Calculated properties

Sr3Au5 [Cmcm] was studied in r2SCAN, where its nearest neighbours (Au–Au) equals 2.77 Å and its nearest neighbours (Sr–Au) equals 3.18 Å. Ca2MgSnCl8 [P2/m] was studied in r2SCAN+rVV10, where its nearest neighbours (Mg–Cl) equals 2.51 Å, its nearest neighbours (Ca–Cl) equals 2.72 Å and its nearest neighbours (Sn–Cl) equals 2.79 Å. Within r2SCAN+rVV10, Pb2DyUS6 [R3] is found to have a nearest neighbours (U–S) of 2.61 Å, a nearest neighbours (Dy–S) of 2.69 Å and a nearest neighbours (Pb–S) of 2.94 Å. Ag2GaAl2 [P-3m1] was studied in r2SCAN, where its nearest neighbours (Al–Al) equals 2.75 Å, its nearest neighbours (Ag–Al) equals 2.77 Å and its nearest neighbours (Ag–Ga) equals 2.86 Å. Ba2Au7Al12 [P-6] was studied in r2SCAN, where its nearest neighbours (Au–Al) equals 2.56 Å, its nearest neighbours (Ba–Au) equals 3.40 Å and its nearest neighbours (Ba–Al) equals 3.41 Å. Within r2SCAN, LaRuSn2 [Cmcm] is found to have a nearest neighbours (Ru–Sn) of 2.76 Å and a nearest neighbours (La–Ru) of 3.15 Å. Within r2SCAN+rVV10, K8Sb2Po [Immm] is found to have a nearest neighbours (K–K) of 3.53 Å, a nearest neighbours (K–Sb) of 3.55 Å and a nearest neighbours (K–Po) of 3.57 Å. Within r2SCAN, CaLaAgS3 [Pnma] is found to have a nearest neighbours (Ag–S) of 2.48 Å, a nearest neighbours (Ca–S) of 2.84 Å and a nearest neighbours (La–S) of 2.86 Å. Within r2SCAN+U, K4HgNp3O12 [Im-3m] is found to have a nearest neighbours (Np–O) of 1.93 Å, a nearest neighbours (Hg–O) of 2.35 Å and a nearest neighbours (K–O) of 3.02 Å. ordered Hf0.5Ti0.5Mn [Fm-3m] was studied in r2SCAN, where its nearest neighbours (Hf–Mn) equals 2.77 Å and its nearest neighbours (Ti–Mn) equals 2.77 Å. Within r2SCAN+rVV10, AgHg2NpO6 [P-1] is found to have a nearest neighbours (Np–O) of 1.84 Å, a nearest neighbours (Hg–O) of 2.02 Å and a nearest neighbours (Ag–O) of 2.16 Å. La5Si3O [I4/mcm] was studied in r2SCAN, where its nearest neighbours (La–O) equals 2.38 Å, its nearest neighbours (Si–Si) equals 2.70 Å and its nearest neighbours (La–Si) equals 3.13 Å.